Computed values

When monoclinic Y6InGaN8 [C2/m] (+0.8% uniaxial deformation along [010]) is calculated with DFT (LDA), the longest distance from In to its first shell of neighbours is 2.350 Å and the mean transverse strain is -0.222 %.